First-principles data

Task: estimate the rev-vdW-DF2 result for the ScInAlN3(010) surface (C2/c, #15) (14.0 Å thin film).
Answer: work function φ 5.0 eV

Q: What does DFT (r2SCAN) give for a (0001) film of V3Ru2Fe2 (about 12 Å thick (on the ordered crystal's own axes)) (remark: doubtful)?
A: The work function φ is 4.3 eV.

Q: What does hybrid DFT (HSE06) give for the (110) surface of YPtPdIn (F-43m) (9.5 Å film)?
A: The work function φ is 3.6 eV.

Q: What does r2SCAN+rVV10 give for the Sc3PdNi2(110) surface (P4/mmm, #123) (8.9 Å thin film)?
A: The work function φ is 3.6 eV.

Q: What does DFT (r2SCAN) give for the Ca4AgCuN2(010) surface (Amm2, #38) (7.0 Å thin film) (remark: doubtful)?
A: The work function φ is 3.2 eV.

Q: What does DFT (r2SCAN) give for the (100) surface of PtNi3 (I4/mmm) (9.0 Å film)?
A: The work function φ is 5.1 eV.

Task: estimate the DFT (PBEsol) result for a film with its surfaces parallel to the (100) planes of Nb3W4Mo4 (approximately 14 Å thick, indexed in the ordered unit cell, with Ta on the outermost W sites).
Answer: work function φ 4.0 eV

Q: What does DFT (r2SCAN) give for the YMnSiN(100) surface (P4/nmm, #129) (3.6 Å thin film) (remark: doubtful)?
A: The work function φ is 3.5 eV.

Q: What does HSEsol give for a 2D sheet of PdZrWSe6 (Cm, #8) (layer count 2) (remark: doubtful)?
A: The work function φ is 5.8 eV.

Q: What does DFT (PBEsol) give for the SrRuPF(100) surface (P4/nmm, #129) (8.0 Å thin film)?
A: The work function φ is 3.7 eV.

Q: What does r2SCAN+D3(BJ) give for a 2D sheet of IrNi3Se8 (P-3m1, #164) (1 layer thick)?
A: The work function φ is 5.5 eV.

Task: estimate the DFT (r2SCAN) result for the (001) surface of LaRhGe (C2/m) (20.7 Å film).
Answer: work function φ 2.5 eV

Q: What does v2-sregTM give for a film with its surfaces parallel to the (10-10) planes of ScRuIn (approximately 11 Å thick, indexed in the ordered unit cell, with Cd on the outermost In sites)?
A: The work function φ is 4.1 eV.

Q: What does SG4 give for the Pd5Au2Zn2(010) surface (C2/m, #12) (6.0 Å thin film)?
A: The work function φ is 4.8 eV.

Q: What does hybrid DFT (HSE06) give for the Sr2PtAl(11-20) surface (R3m, #160) (6.5 Å thin film)?
A: The work function φ is 2.8 eV.

Q: What does MS1 give for the AgIn2PSe2(100) surface (I-4m2, #119) (6.3 Å thin film)?
A: The work function φ is 4.5 eV.